TaRh (P4/mmm) by r2SCAN -> density 15.10 g/cm³, E_compound − E_competing phases 23 meV per atom, cohesive energy (E_coh) 7.20 eV atom⁻¹, electronic density of states at the Fermi level N(EF) 0.71 per eV per atom
Bi3ScMo2O12 (C2/c) by HSE06 -> mean atomic volume 14.3 Å³ per atom
ScW2Re2C4 (P6_3mc) by r2SCAN -> mean atomic volume 11.1 Å³ per atom
CaMgRh2O5 (Cmcm) by r2SCAN -> density 6.07 g/cm³, E_compound − E_competing phases 65 meV per atom, cohesive energy (E_coh) 5.10 eV atom⁻¹
Sr3Y2Si3 (Fmm2) by r2SCAN -> maximum on-site magnetic moment 0.05 Bohr magnetons, saturation magnetisation μ_0M_s 0.00 T, magnitude of the spin polarization at the Fermi level 0.00 %
SrC2 (P2/c) by HSE06 -> calculated band gap 0.76 eV
La2Pd2S5 (Amm2) by r²SCAN+rVV10 -> formation enthalpy -1.57 eV atom⁻¹
Fe3Ni2 (C2/m) by PBEsol -> maximum on-site magnetic moment 2.52 Bohr magnetons, saturation magnetisation μ_0M_s 1.89 T, magnitude of the spin polarization at the Fermi level 60 %, energy gain of the FM state over the most stable alternative spin configuration 9 meV per magnetic atom; vs experiment: Fe0.6Ni0.4 (alloy, Fm-3m): ordered moment 2.44 μB (polycrystal, for Fe, 298 K, disordered, neutron scattering); Fe0.6Ni0.4 (alloy, L1_0, P4/mmm): saturation magnetisation 1.847 T (film)
HfTi2O5 (P6_3/mmc) by r²SCAN+U -> mean atomic volume 12.3 Å³ per atom
YAgTa2Te6 (Cm) by r²SCAN+rVV10 -> mean atomic volume 29.3 Å³ per atom
W3GeSi5 (P-4m2) by r2SCAN -> density 10.31 g/cm³, E_compound − E_competing phases 38 meV per atom, cohesive energy (E_coh) 5.90 eV atom⁻¹, electronic density of states at the Fermi level N(EF) 0.07 per eV per atom
CrSeI (P3m1) by r²SCAN+rVV10 (remark: the magnetic order is undecided) -> maximum on-site magnetic moment 2.98 Bohr magnetons, saturation magnetisation μ_0M_s 0.45 T, energy gain of the FM state over the most stable alternative spin configuration 0.8 meV per magnetic atom
GaSiAsO5 (P1) by r²SCAN+rVV10 -> formation enthalpy -2.19 eV atom⁻¹
TaVSbTe6 (C2/c) by r²SCAN+rVV10 -> density 7.14 g/cm³, E_compound − E_competing phases 88 meV per atom, cohesive energy (E_coh) 3.73 eV atom⁻¹, electronic density of states at the Fermi level N(EF) 0.22 per eV per atom
ScZr4Ti3Fe16 (P3m1) by r2SCAN -> modulus of rigidity 83 GPa, E-modulus 208 GPa
Ti4CrGa3 (I4/mcm) by r2SCAN -> maximum on-site magnetic moment 2.88 Bohr magnetons, saturation magnetisation μ_0M_s 0.28 T, magnitude of the spin polarization at the Fermi level 52 %, energy gain of the FM state over the most stable alternative spin configuration -331 meV per magnetic atom